Simulation summary

When Li2FeO2 (P42/nmc) is calculated with r2SCAN+U, the bulk modulus B is 96 GPa. We ran r2SCAN+U on Rb2Ra2Mn3TeO12 (P-3m1) and found that its bulk modulus B is 63 GPa. We ran r2SCAN on trigonal Hf$_{2}$Sb$_{2}$N (P$\bar{3}$m1) and found that its bulk modulus B is 44 GPa. When orthorhombic KY$_{4}$Ge$_{5}$ (Cmcm) is calculated with PBEsol, the bulk modulus B is 46 GPa.